Simulation summary

Ba6RhPd2Pt [R3, #146]
functional: DFT (r2SCAN)
average Bader volume per Ba atom: 35.2 Å³
average Bader volume per Rh atom: 43.4 Å³
average Bader volume per Pd atom: 44.5 Å³
average Bader volume per Pt atom: 44.6 Å³

YMg2Ni9 [R-3m]
functional: DFT (r2SCAN)
average Bader volume per Y atom: 13.8 Å³
average Bader volume per Mg atom: 5.7 Å³
average Bader volume per Ni atom: 14.5 Å³

Rb4PbPa3O12 [Im-3m, #229]
functional: DFT (r2SCAN)
average Bader volume per Rb atom: 22.5 Å³
average Bader volume per Pb atom: 14.5 Å³
average Bader volume per Pa atom: 15.4 Å³
average Bader volume per O atom: 15.0 Å³

Y8CN3 [R-3m, #166]
functional: r²SCAN+rVV10
average Bader volume per Y atom: 20.8 Å³
average Bader volume per C atom: 21.0 Å³
average Bader volume per N atom: 16.9 Å³

KAg3ZrS4 [P-43m, #215]
functional: r²SCAN+rVV10
average Bader volume per K atom: 23.1 Å³
average Bader volume per Ag atom: 25.0 Å³
average Bader volume per Zr atom: 13.7 Å³
average Bader volume per S atom: 32.0 Å³

Ba2In15Sn2 [R-3m]
functional: DFT (r2SCAN)
average Bader volume per Ba atom: 30.6 Å³
average Bader volume per In atom: 28.3 Å³
average Bader volume per Sn atom: 30.5 Å³

KAgPaSe4 [P21/m]
functional: r²SCAN+rVV10
average Bader volume per K atom: 21.6 Å³
average Bader volume per Ag atom: 21.3 Å³
average Bader volume per Pa atom: 19.9 Å³
average Bader volume per Se atom: 30.1 Å³

Sc2NiAl8 [P4/mmm, #123]
functional: DFT (r2SCAN)
average Bader volume per Sc atom: 11.4 Å³
average Bader volume per Ni atom: 29.1 Å³
average Bader volume per Al atom: 16.1 Å³

Mg3Al8 [C2/m, #12]
functional: DFT (r2SCAN)
average Bader volume per Mg atom: 6.1 Å³
average Bader volume per Al atom: 21.8 Å³

HoCo12B6 [R-3m, #166]
functional: DFT (r2SCAN)
average Bader volume per Ho atom: 15.2 Å³
average Bader volume per Co atom: 10.3 Å³
average Bader volume per B atom: 7.7 Å³

ScAg2Sb [P4/mmm, #123]
functional: DFT (r2SCAN)
average Bader volume per Sc atom: 11.8 Å³
average Bader volume per Ag atom: 20.6 Å³
average Bader volume per Sb atom: 27.9 Å³

Ba8GeN2 [C2/m, #12]
functional: r²SCAN+rVV10
average Bader volume per Ba atom: 55.5 Å³
average Bader volume per Ge atom: 65.9 Å³
average Bader volume per N atom: 25.9 Å³